Calculated properties

According to rev-vdW-DF2, B_Ga (next to 1 As and 3 P) in Ga3InP3As [Amm2] (1 in 12) (remark: doubtful: it includes the strain energy of another functional's geometry) has a substitution energy of 1.35 eV.
At the HISS level, a (101) slab of AgPt4 (about 10 Å thick ({531} on the underlying cubic axes), with Ni for the outermost Pt) shows a net magnetic moment of 0.35 μB/atom.
According to r2SCAN+D3(BJ), HgAg2GeSe4(100) surface [I-42m] (8.8 Å film) has a surface energy of 0.59 J/m2.
At the SOGGA level, Ga6P5As(10-10) surface [P31m] (5.8 Å film) shows an electron affinity of 4.53 eV.
According to DFT-HSE06, Al2PtSr [R-3m] has a density of states within about 0.2 eV of the Fermi level of 0.607 states/eV per atom and a mean Fermi velocity of 4.479 10⁵ m/s.
According to DFT-PBEsol, Al5In3N6P2 [P3m1] has a density of states within about 0.4 eV of the Fermi level of 0.071 states/eV per atom.
According to DFT-r2SCAN, the (001) surface of CoNi2 [I41/amd] (5.2 Å film) has a surface energy of 2.53 J/m2.
According to MACE-MPA-0 (machine-learned potential), Rh2ThB2C [I4/mmm] has a volume of 12.9 Å³/atom.
According to GAM, a (101) slab of AuTa (about 12 Å thick ({111} on the underlying cubic axes), with V for the outermost Ta) has a net magnetic moment of 0.64 μB/atom.
According to DFT-PBEsol, NiCo2Mo [I-4m2] (remark: without LO-TO splitting) has a highest zone-center phonon frequency of 251 cm-1.
According to DFT-HSE06, Si_As in ZnKAs [P-6m2] (1 in 12) (remark: doubtful: it includes the strain energy of another functional's geometry) has a substitution energy of 2.49 eV.
At the DFT-r2SCAN level, Al6FeY2 [Fm-3m] (remark: doubtful) shows a volume of 18.5 Å³/atom.